crystal, symmetry, system, method, result
V₂ScMgN, P4/mmm, -, PET-MAD-S 1.6 (machine-learned potential), GH 66.47 GPa; VRH Young's modulus 173.2 GPa; C11 246.5 GPa; C12 149.8 GPa; C13 51.38 GPa; C33 321.1 GPa
ZnCdMg₂Se₄, P-4m2, "(110) biaxial strain, ε = -1%", r²SCAN, strain-induced change in total energy 0.873 meV atom⁻¹; mean in-plane stress (negative in compression) -0.545 GPa